DFT results

hydroxylated anatase TiO<sub>2</sub>(001) surface (4.7 terminal OH/nm²), Cl atom (bonded to Al; accepting an H bond from O) of intact adsorbed AlMe2Cl, coverage 0.78 per nm² by r²SCAN+rVV10 (remark: the real surface's full reconstruction is left out; at best metastable, as a reacted form is lower) => bonded Cl–Al distance 2.20 Å, accepted H-bond length (H···acceptor, O donor) 2.16 Å, perpendicular height above the outermost heavy atom of the adsorbate-free substrate 1.8 Å
(101) face of alpha-cristobalite SiO<sub>2</sub> carrying 4.9 hydroxyls per square nanometre as single silanols, Cl atom (bonded to 2 Al) of intact adsorbed [AlMe2Cl]2, coverage 0.61 per nm² by r²SCAN+rVV10 (remark: partly dissociated, with a bond stretched by over 18%) => bonded Cl–Al distance 2.32 Å, perpendicular height above the outermost heavy atom of the adsorbate-free substrate 3.2 Å